{"compound": "GeSb2Te4", "space_group": "R3m", "system": "Cu substituting for Ge, 1 in 4", "method": "DFT-LDA", "remark": "doubtful: it includes the strain energy of another functional's geometry", "substitutional energy [eV]": 0.58}
{"compound": "monoclinic VPd6CuAu", "space_group": "Cm, No. 8", "method": "DFT-LDA", "near-Fermi-level density of states (DOS, window half-width ≈ 0.4 eV) [states/eV per atom]": 0.924, "spin polarization around the Fermi energy [%]": 14.41, "largest single-site spin moment (m_max) [μB]": 0.477}